Computed values

According to HISS, missing In atom with 2 H atoms added, near the boundary of amorphous Al2O3 on amorphous In3GaZn2O8 (2.3 Å into the amorphous In3GaZn2O8 from interface 1) (remark: one site in one model; the same calculation in HSE06 missed its lab check) has a (+2/+1) charge transition level above the a-In3GaZn2O8 VBM of 1.32 eV and a (+1/-1) charge transition level above the a-In3GaZn2O8 VBM of 2.18 eV.

At the HISS level, an O vacancy near the interface of amorphous HfO2 on amorphous In3GaZn2O8 (0.1 Å into the amorphous HfO2 from interface 1) (remark: one site in one model; one charge is only metastable; a lower structure may be missing; the same calculation in HSE06 missed its lab check) shows a (+2/0) charge transition level above the a-In3GaZn2O8 VBM of 4.03 eV.